Simulation summary

barium titanium oxide (space group C222₁, orthorhombic), nickel-on-titanium substitution (site 1 of 2), 1 in 6 by hybrid DFT (HSE06) => calculated largest gap near E_F 2.255 eV, calculated electronic gap between occupied and empty levels 2.255 eV; vs lab value: undoped BaTiO3 (perovskite, P4mm): band gap = 3.3 eV (approximate)
Sr₂TiAlO₆ (space group Fm3̄m, cubic), lanthanum-on-strontium substitution, 1 in 8 by DFT (r2SCAN) => substitutional energy -3.76 eV
Mg₂Cd₂S₃Te (space group R3m, rhombohedral), neutral cadmium vacancy defect (site 1 of 2), 32-atom cell, from the pure elements by DFT (PBEsol) => E_form 3.43 eV
Sr₂OsH₆ (space group Fm3̄m, cubic) by hybrid DFT (HSE06) => calculated largest gap near E_F 3.676 eV, calculated electronic gap between occupied and empty levels 3.676 eV
Ba₂ScSnO₆ (space group P4/mmm, tetragonal) by HISS => atomic volume 14.1 Å^3/atom
Ba₂NiBiO₆ (space group I4/mmm, tetragonal) by PBEsol+DMFT => maximum PM-phase persistent d-shell moment 0.233 μB, maximum instantaneous local moment of a d shell 1.267 μB, mass enhancement factor 1.421
HfZr₂NbN₄ (space group R3m, rhombohedral) by DFT (r2SCAN) => length of lattice vector a 3.199 angstrom, c lattice constant 31.43 angstrom, ρ_calc 9.119 g/cc, average nearest-neighbor distance 2.249 angstrom, shortest interatomic distance 2.223 angstrom
Rh8Pt, (110) film, about 11 Å thick ({100} on the underlying cubic axes), with Au for the outermost Rh by hybrid DFT (HSE06) => work function Φ 5.22 eV
RbAuS₂ (space group Cmcm, orthorhombic) by mBEEF (remark: doubtful) => hole conductivity effective mass (directional harmonic mean) 1.526 m0
Ba4CuPt7 (space group Cmm2), close pair by PET-OMAD-S (machine-learned potential) => E(pair) − E(isolated defects) 0.116 eV
Na₂Li₃RuO₄ (space group C2, monoclinic) by PBEsol+SOC => magnetic moment per atom 0.30 μB/atom
Ta₃WCr₈ (space group P3m1, trigonal) by DFT (r2SCAN) => length of lattice vector a 4.849 angstrom, c lattice constant 7.947 angstrom
In₃As₂P (space group Cmc2₁, orthorhombic) by DFT (r2SCAN) => E_f -0.38 eV atom⁻¹
InFeB₂O₆ (space group R3̄, rhombohedral) by HSEsol (remark: not the ground state) => calculated largest gap near E_F 3.564 eV, calculated electronic gap between occupied and empty levels 3.564 eV, largest local magnetic moment (spin contribution) 4.276 μB
(100)-oriented Sc₄FeRh₃ surface (space group I4/mmm, tetragonal), 6.7 Å film by PET-OMat-S (machine-learned potential) => surface energy per unit area 1.59 J/m2
MgPt5Ag2 (space group I4/mmm), (100) surface, 5.9 Å film by DFT (r2SCAN) => work function Φ 4.95 eV
Ti₃Se₅ (space group P1̄, triclinic), neutral selenium vacancy defect (site 4 of 5), 32-atom cell by HISS => mean density of states in a window of roughly ±0.4 eV centred on E_F 0.373 states/eV per atom
(010)-oriented ordered K₀.₄Li₀.₆Br surface (space group C2/m, monoclinic), 6.3 Å film by hybrid DFT (HSE06) => average nearest-neighbor distance 2.609 angstrom, z_max − z_min of the slab's atomic positions 4.537 angstrom, shortest interatomic distance 2.374 angstrom
MgGaAlO₄ (space group C2/m, monoclinic), neutral aluminum antisite on the gallium site, 42-atom cell by DFT (PBEsol) (remark: doubtful: the cell isn't fully relaxed) => calculated largest gap near E_F 3.798 eV, calculated electronic gap between occupied and empty levels 3.798 eV
Ba₂CdSe₃ (space group Pnma, orthorhombic), bismuth-on-cadmium substitution, 1 in 8 by DFT (LDA) (remark: doubtful: it includes the strain energy of another functional's geometry) => substitutional energy 2.26 eV
Na₂UI₆ (space group R3̄, rhombohedral), 2D form, 2 layers by LDA+U (remark: doubtful: the reference from which the result counts may be unsound) => cleaving energy -0.20 J/m2
HfPd2Te6 (space group P-3m1), Sn substituting for Pd, 1 in 8 by rVV10 => mean density of states in a window of roughly ±0.4 eV centred on E_F 0.480 states/eV per atom
VW₂Si₆ (space group I4/mmm, tetragonal), manganese-on-vanadium substitution, 1 in 4 by r2SCAN+rVV10 => substitutional energy 0.66 eV
Ti₂WMoTe₈ (space group P6̄m2, hexagonal), neutral tellurium antisite on the tungsten site, 48-atom cell by hybrid DFT (HSE06) => mean density of states in a window of roughly ±0.4 eV centred on E_F 0.249 states/eV per atom